First-principles data

According to rev-vdW-DF2, adsorbed Cl atom on the Ru/Si-terminated RuSi(110) surface (CsCl-type lattice) pre-dosed with 13.4 O per nm² (0.97 nm² cell) (remark: this method missed its lab check on clean surfaces; the surface itself rearranges; the layer rearranges into a higher form than its reference, and a lower one may exist; an adsorbed state may be short-lived; the layer has a lower arrangement that the search missed; may include a further rebuilding of the surface) has a binding energy to the surface (negative if bound) of -2.92 eV and a coverage-induced change in adsorption energy from the clean surface (positive if weaker) of 0.12 eV. According to RPBE//rev-vdW-DF2, SiH2Cl2 on IrSi(011) (axes b < a < c), Si termination, precovered with 8.9 Cl per nm² (1.57 nm² cell) (remark: the same calculation in rev-vdW-DF2 missed its lab check on clean surfaces) has a binding energy to the surface (negative if bound) of 0.26 eV. According to rev-vdW-DF2, HCHO adsorbed on the Al-terminated NiAl(100) surface (remark: this method missed its lab check) has a binding energy to the surface (negative if bound) of -2.72 eV and a formation energy relative to CH4(g), H2O(g) and H2(g) of -0.39 eV. At the optB88-vdW//rev-vdW-DF2 level, F adatom on Al/Rh-terminated RhAl(110) with 5.9 Al(CH3) per nm² preadsorbed (1.01 nm² cell) (remark: the same calculation in rev-vdW-DF2 missed its lab check on clean surfaces; the surface itself rearranges) shows a binding energy to the surface (negative if bound) of -5.28 eV and a coverage-induced change in adsorption energy from the clean surface (positive if weaker) of -0.52 eV. At the rev-vdW-DF2 level, Ta(CH3)3Cl2* on Al3Ta(110) (Al-terminated) with 17.9 Ta per nm² pre-adsorbed (1.4 nm² cell) (remark: this method missed its lab check on clean surfaces; it may split as it lands) shows a binding energy to the surface (negative if bound) of -5.51 eV. According to HSE06-D3//r2SCAN+rVV10, WF6 adsorbed on the hydroxylated (1-102) surface of α-Al2O3 carrying 4.1 terminal and 4.1 bridging OH per nm² (coverage 0.82 per nm², intact) (remark: not checked against measurements; a bond of the surface opens) has a ΔE_ads (negative means binding) of -2.57 eV. At the optB88-vdW//rev-vdW-DF2 level, cyclo[C(CH3)(SiCl3)CHCHCHCH] adsorbed on Si-terminated HfSi(210) (axes b < c < a) (remark: the same calculation in rev-vdW-DF2 missed its lab check) shows a binding energy to the surface (negative if bound) of -1.21 eV and a formation energy relative to CH4(g), SiH4(g), HCl(g) and H2(g) of 2.69 eV. At the r2SCAN+rVV10//rev-vdW-DF2 level, N2H4 on Cp-precovered Rh(111) (1.9 Cp/nm²) (1.57 nm² cell) (remark: the same calculation in rev-vdW-DF2 missed its lab check on clean surfaces; the slab's lower magnetic state isn't used) shows a binding energy to the surface (negative if bound) of -1.36 eV. According to rev-vdW-DF2//r2SCAN+rVV10, EtSH adsorbed on fluorinated monoclinic ZrO2(001), with 7.5 bridging F per nm² (coverage 0.93 per nm², intact) (remark: not checked against measurements) has a ΔE_ads (negative means binding) of -0.99 eV. According to rev-vdW-DF2//r2SCAN+rVV10, Cl2 adsorbed on Si0.5Ge0.5(100), with OH on each dimer's Si and H on its Ge, on alternate sides of the row (coverage 0.82 per nm², intact) (remark: not checked against measurements; one random arrangement of the alloy; at best metastable, as a reacted form is lower in r2SCAN+rVV10) has a ΔE_ads (negative means binding) of -0.41 eV. At the RPBE-D3//r2SCAN+rVV10 level, EtOH adsorbed on GaAs(100)-(2×2), ending in As-S pairs (coverage 0.78 per nm², intact) (remark: not checked against measurements) shows a ΔE_ads (negative means binding) of -0.50 eV. At the RPBE-D3//r2SCAN+rVV10 level, HNMe2 adsorbed on β-Si3N4(0001) with 6.0 Si-H and 6.0 NH per nm² (coverage 0.67 per nm², intact) (remark: not checked against measurements) shows a ΔE_ads (negative means binding) of -0.52 eV. According to RPBE-D3//r2SCAN+rVV10, CF2 on the (101) surface of α-cristobalite SiO2 carrying 4.9 Cl atoms per nm² (coverage 0.61 per nm², intact) (remark: not checked against measurements; at best metastable, as a reacted form is lower in r2SCAN+rVV10) has a ΔE_ads (negative means binding) of -0.10 eV. According to r2SCAN+rVV10//rev-vdW-DF2, SiH2I2 adsorbed on Si-terminated CoSi2(111) precovered with 0.7 iPr-dad per nm² (1.49 nm² cell, iPr-dad: 1,4-diisopropyl-1,4-diazabutadiene) (remark: the same calculation in rev-vdW-DF2 missed its lab check on clean surfaces) has a binding energy to the surface (negative if bound) of -0.66 eV. According to RPBE//rev-vdW-DF2, SiH4 adsorbed on Si-terminated tetragonal MoSi2(112) precovered with 8.1 Cl per nm² (1.24 nm² cell) (remark: the same calculation in rev-vdW-DF2 missed its lab check on clean surfaces; the surface itself rearranges; the layer has a lower arrangement that the search missed; may include a further rebuilding of the surface) has a binding energy to the surface (negative if bound) of 0.28 eV and a coverage-induced change in adsorption energy from the clean surface (positive if weaker) of 0.17 eV. According to r2SCAN+rVV10//rev-vdW-DF2, HI adsorbed on the Ru(0001) surface precovered with 2.9 × 10^14 CH2CHCH2/cm² (1.02 nm² cell) (remark: the same calculation in rev-vdW-DF2 missed its lab check on clean surfaces) has a binding energy to the surface (negative if bound) of -0.92 eV. According to optB88-vdW//rev-vdW-DF2, Cl adatom on Al-terminated θ-CuAl2(001) with 5.5 Cu per nm² preadsorbed (1.46 nm² cell) (remark: the same calculation in rev-vdW-DF2 missed its lab check on clean surfaces; the layer has a lower arrangement that the search missed) has a binding energy to the surface (negative if bound) of -3.99 eV and a coverage-induced change in adsorption energy from the clean surface (positive if weaker) of -0.06 eV. At the r2SCAN+rVV10//rev-vdW-DF2 level, adsorbed ZrI4 on the Al-terminated ZrAl3(110) slab in the D0₂₃ structure (remark: the same calculation in rev-vdW-DF2 missed its lab check) shows a binding energy to the surface (negative if bound) of -2.88 eV and a formation energy, ΔE_form, using solid Zr, HI gas and H2 gas as references of -8.35 eV. At the rev-vdW-DF2 level, acetylacetone (enol) adsorbed on Cu(100), with half a layer of Cl in fourfold hollows (c(2×2)) (coverage 0.99 per nm², intact) (remark: not checked against measurements) shows a ΔE_ads (negative means binding) of -0.40 eV. At the vdW-DF2 level, SiH2Cl2 adsorbed on bare Re(0001) (coverage 0.95 per nm², intact) (remark: the same calculation in r2SCAN+rVV10 missed its lab check; partly dissociated, with a bond stretched by over 18%; at best metastable, as a reacted form is lower in r2SCAN+rVV10) shows a ΔE_ads (negative means binding) of -1.32 eV. According to ωB97M-V//r2SCAN+rVV10, adsorbed acacH (enol) on the bare GaP(110) surface (coverage 0.80 per nm², intact) (remark: the same calculation in r2SCAN+rVV10 missed its lab check) has a ΔE_ads (negative means binding) of -1.22 eV. At the RPBE-D3//r2SCAN+rVV10 level, the CF4 + chlorinated monoclinic HfO2(-111) system with 2.3 terminal and 6.9 bridging Cl per nm² (coverage 0.76 per nm², intact) (remark: not checked against measurements) shows a ΔE_ads (negative means binding) of -0.12 eV. According to RPBE//rev-vdW-DF2, HI on Si-terminated tetragonal WSi2(112) with 14.5 preadsorbed O atoms per nm² (1.24 nm² cell) (remark: the same calculation in rev-vdW-DF2 missed its lab check on clean surfaces; the surface itself rearranges; the layer has a lower arrangement that the search missed; may include a further rebuilding of the surface) has a binding energy to the surface (negative if bound) of 0.14 eV. At the rev-vdW-DF2 level, Si2H6 adsorbed on Si-terminated MnP-type RhSi(011) (axes b < a < c) precovered with 8.8 Cl per nm² (1.58 nm² cell) (remark: this method missed its lab check on clean surfaces; an adsorbed state may be short-lived) shows a binding energy to the surface (negative if bound) of -0.31 eV.